First-principles data

1. rhombohedral BaCd$_4$As$_3$ [#166], wavelength: 1550, thickness: 10: r2SCAN meta-GGA contrast of the reflectance between polarisations at 1550 nm 42 points